First-principles data

- orthorhombic potassium manganese fluoride KMn2F7 (Cmce): r2SCAN+U computed minimum direct band gap 2.03 eV
- hexagonal Zr2Mn3Ni intermetallic (P63/mmc): r2SCAN meta-GGA cell volume per atom 16 Å3/atom
- monoclinic copper nickel oxide Cu2Ni2O5 (P2/m): r2SCAN+U net magnetic moment μ 0.0 μ_B/atom
- rhombohedral Ta2ON2 (R-3m): r2SCAN meta-GGA computed electronic band gap 0.0 eV
- monoclinic iridium germanide Ir6Ge (C2/m): r2SCAN meta-GGA mass density 19.60 g/cc, energy above the convex hull of competing phases 70 meV/atom, energy of cohesion 6.69 eV per atom, total density of states (TDOS) at E_F 0.72 per eV per atom
- cubic TiW intermetallic (Fd-3m), (310)-oriented surface: r2SCAN+rVV10 surface formation energy 3.0 J/m2
- pyrochlore La2Mo2O7: r2SCAN meta-GGA computed electronic band gap 0.0 eV
- monoclinic nickel indium oxide NiInO3 (P21/c): r2SCAN+U net magnetic moment μ 0.2 μ_B/atom
- monoclinic titanium antimonide Ti3Sb4 (C2/m), without spin polarization: r2SCAN+rVV10 mass density 6.80 g/cc, energy of cohesion 4.13 eV per atom, total density of states (TDOS) at E_F 0.843 per eV per atom
- trigonal molybdenum chromium carbide MoCr3C2 (P-3m1): r2SCAN meta-GGA B_0 158 GPa
- tetragonal ZrRh4Ir intermetallic (P4/mmm), (113)-oriented surface: r2SCAN meta-GGA work function Φ 4.7 eV
- monoclinic NbMoSn2 intermetallic (P21): r2SCAN meta-GGA mass density 9.16 g/cc, energy above the convex hull of competing phases 174 meV/atom, energy of cohesion 4.57 eV per atom, total density of states (TDOS) at E_F 0.54 per eV per atom
- monoclinic cerium europium erbium nitride Ce3EuErN5 (Cm): r2SCAN meta-GGA energy above the convex hull of competing phases 23 meV/atom, total density of states (TDOS) at E_F 0.78 per eV per atom
- tetragonal Cu2ZnCr8TiS16 (P-4m2): r2SCAN meta-GGA formation energy -1.0 eV per atom
- orthorhombic CuGaGeP3 (P2221): r2SCAN+rVV10 net magnetic moment μ 0.0 μ_B/atom
- TiAlB4 (Immm): r2SCAN meta-GGA shear modulus μ 192 GPa, Young's modulus of elasticity 449 GPa
- TiN (F-43m), element: N, hole: whole: r2SCAN, with a whole hole first-inflection energy of the nitrogen K absorption edge with a full 1s core hole 397.6 eV, position of the first N K-edge XANES peak (full core hole) 398.6 eV, σ_abs at the first N K-edge XAS peak (FCH) 1.692 Mb, N K-edge XANES main peak position with a full core hole 400.2 eV
- monoclinic TiO(SO3) (P21/c): r2SCAN meta-GGA cell volume per atom 13 Å3/atom
- monoclinic CoSb2 (P21/c): r2SCAN+rVV10 formation energy -0.1 eV per atom; vs expt.: formation enthalpy = -54 kJ/mol (298 K)
- rhombohedral titanium manganese cobalt germanide TiMnCo4Ge2 (R-3m): r2SCAN meta-GGA computed electronic band gap 0.0 eV
- CsCl-type ScCu: r2SCAN meta-GGA formation energy -0.3 eV per atom
- Gd2SnO5 (R-3m): r2SCAN+rVV10 formation energy -2.9 eV per atom
- MgMnVO4 (Imma): r2SCAN+U formation energy -2.6 eV per atom
- hexagonal manganese ruthenium arsenide MnRuAs (P-62m), transition: Curie: r2SCAN meta-GGA magnetic disordering energy 114 meV per spin, local magnetic moment ratio m_disordered/m_ordered 99 %, pressure change on spin disordering 0.2 GPa